Computed values

Formula  Space group  Case  Functional  Result
ordered Hf<sub>0.5</sub>Ti<sub>0.5</sub>Ge  Amm2  -  PBEsol  density of states within about 0.2 eV of the Fermi level 0.463 states/eV per atom; mean Fermi velocity 3.910 10⁵ m/s
fergusonite YNbO4  C2/c  neutral Y vacancy, 24-atom cell  r2SCAN  mean outward shift of the defect site's first shell of neighbours 0.160 Å; largest shift of a host atom 0.321 Å
AlB<sub>3</sub>As<sub>4</sub>  P-43m  -  PBEsol  volume 15.9 Å³ per atom
Sn3GeO8  P2/m  neutral Ge-on-Sn antisite (site 1 of 2), 24-atom cell, from the pure elements  PBE  defect formation energy 0.18 eV